DFT results

orthorhombic SiGe in Pmma, orthorhombic, neutral Si on the Ge site (Si_Ge), biaxial ε_∥ = -1.2% in (100) ({110} in cubic indices), 32 atoms/cell, Si-rich chemical potentials by DFT-LDA (remark: doubtful: it includes the strain energy of another functional's geometry) → formation energy 0.05 eV
trigonal Ga4Se3S in P3m1, trigonal, neutral Se on the S site (Se_S), 32-atom cell, chemical potentials of the pure elements by PBE+D3(BJ) → formation energy 0.27 eV
orthorhombic HgCdSeTe in Pmm2, orthorhombic, neutral missing Se atom (V_Se), 32-atom cell, chemical potentials of the pure elements by GGA-PBE (remark: doubtful) → formation energy 1.42 eV
HfTaNb2C4 in P4mm, neutral Hf-on-Ta antisite, 32-atom cell, from the pure elements by r²SCAN → formation energy -0.94 eV